AsB3Se2 (R3m, #160), scheme: MBD, parts: layers
functional: HSE06+TS (on r2SCAN+rVV10's structures, with its gain from restacking)
HSE06+TS exfoliation energy: 25.5 meV/Å^2